Crystal  Space group  System  Method  Result
BaCd2O3  Immm  -  Hartree-Fock+SOC  lowest optical phonon frequency at Γ (imaginary shown as negative) -196.3 cm-1
silver lanthanum double molybdate (LaAgMo2O8)  I-4  external pressure of 15 GPa  r2SCAN meta-GGA  lowest optical phonon frequency at Γ (imaginary shown as negative) 76.01 cm-1; average high-frequency dielectric constant 5.311; directionally averaged long-wavelength refractive index 2.305; signed birefringence (n_ε − n_ω) -0.064
SrAg6F8  R-3  +3% strain along [1-100], no Poisson relaxation  r2SCAN meta-GGA  lowest optical phonon frequency at Γ (imaginary shown as negative) 30.39 cm-1
AuCu4Sn  F-43m  -  PET-MAD-S 1.6 (machine-learned potential)  lowest optical phonon frequency at Γ (imaginary shown as negative) 34.37 cm-1